formula; symmetry; system; functional; remark; result
In3ScO6; R3, No. 146; +1.5% [1-100]/[11-20] shear strain; SevenNet-0 (machine-learned potential); -; "strain energy 0.520 meV/atom; shear stress 0.857 GPa"
GeBi4Te7; P-3m1; -2.25% uniaxial strain along [1-100]; rVV10; -; "strain energy 2.671 meV/atom; uniaxial stress (+ tensile, − compressive) -1.090 GPa"
AgLiClBr; P3m1, No. 156; +3% isotropic strain within the (10-10) plane; PBE+D4; -; "strain energy 2.940 meV/atom; average in-plane normal stress (+ tensile, − compressive) 0.711 GPa"
ideal beta-cristobalite silica; -; uniaxial strain ∥ [001]: +2.4%; DFT (PBE); -; "strain energy 2.455 meV/atom; uniaxial stress (+ tensile, − compressive) 1.907 GPa"
ThAl2; P6/mmm, No. 191; +2.4% strain along the [0001] axis, no transverse cell relaxation; MACE-MPA-0 (machine-learned potential); -; "strain energy 3.803 meV/atom; uniaxial stress (+ tensile, − compressive) 2.224 GPa"
MoSeTe; -; 2D sheet, under an in-plane biaxial strain of +1%; PET-MAD-S 1.6 (machine-learned potential); -; "strain energy 2.405 meV/atom; mean in-plane 2D stress (positive = tensile) 1.102 N/m"
CoNi2Si6; Immm; -1.5% uniaxial strain along [100]; MACE-MPA-0 (machine-learned potential); -; "strain energy 1.622 meV/atom; uniaxial stress (+ tensile, − compressive) -2.595 GPa"
SnSiO4; P21, No. 4; -1% isotropic strain within the (010) plane; rigid-ion Morse (force field); doubtful: it relaxed to a cell whose proportions differ from the given one's by over 8%; "strain energy 0.444 meV/atom; average in-plane normal stress (+ tensile, − compressive) -0.514 GPa"
WMo; Cmmm, No. 65; uniaxial strain ∥ [001]: -0.8%; PET-OMat-S (machine-learned potential); -; "strain energy 1.080 meV/atom; uniaxial stress (+ tensile, − compressive) -2.661 GPa"
Mo4Cr4CN7; P3m1; +0.8% biaxial strain in the (0001) plane; PET-MAD-S 1.6 (machine-learned potential); -; "strain energy 2.291 meV/atom; average in-plane normal stress (+ tensile, − compressive) 5.171 GPa"
AlBN2; P-4m2, No. 115; -2% isotropic strain within the (100) plane; PBEsol+D3; -; "strain energy 14.36 meV/atom; average in-plane normal stress (+ tensile, − compressive) -14.57 GPa"
Hf2TiS3Se3; Cm, No. 8; +1.5% isotropic strain within the (001) plane; PET-MAD-S 1.6+D3(BJ) (machine-learned potential); -; "strain energy 4.460 meV/atom; average in-plane normal stress (+ tensile, − compressive) 2.115 GPa"
Mn2FeNi; P2/m, No. 10; +0.8% isotropic strain within the (001) plane; DFT (r2SCAN); doubtful; "strain energy 1.356 meV/atom; average in-plane normal stress (+ tensile, − compressive) 2.155 GPa"
YAlO3; R-3c; +2.25% shear strain between [0001] and [1-100]; DFT (PBE); -; "strain energy 1.793 meV/atom; shear stress 2.439 GPa"
ScInN2; C2/m, No. 12; +4.5% isotropic strain within the (001) plane; MACE-MPA-0 (machine-learned potential); -; "strain energy 42.42 meV/atom; average in-plane normal stress (+ tensile, − compressive) 11.15 GPa"
Zn3CdS2SeTe; Cm; +0.5% biaxial strain in the (001) plane; DFT (r2SCAN); -; "strain energy 0.319 meV/atom; average in-plane normal stress (+ tensile, − compressive) 0.526 GPa"